First-principles data

Calculations on CuI3 [P-1] with r2SCAN+rVV10 yield an average volume per atom of 33.8 Å³ per atom.